Computed values

SnCu2Br6 (space group R-3)
functional: vdW-DF2
remark: without LO-TO splitting
ω_max(Γ): 184 1/cm

VNb2HfC4 (space group P4/mmm)
functional: PET-MAD-S 1.6 (machine-learned potential)
remark: without LO-TO splitting
ω_max(Γ): 677 1/cm

In4AlP3Sb2 (space group Imm2), at 8 GPa
functional: PBEsol
remark: without LO-TO splitting
ω_max(Γ): 435 1/cm

TlMgO6Cl (space group P312)
functional: PBEsol
remark: without LO-TO splitting
ω_max(Γ): 673 1/cm